First-principles data

Within r2SCAN meta-GGA, Ru on Al's site in Ga7AlAs8 (F-43m) (an ordered alloy) (remark: this charge state isn't settled) is found to have a QTAIM charge of the Ru atom with the defect in the -1 charge state of 0.02 e.
Within r2SCAN meta-GGA, interstitial Ru in lead zirconium oxide (Pbam) (remark: this charge state isn't settled) is found to have a QTAIM charge of the Ru atom with the defect in the +4 charge state of 1.33 e.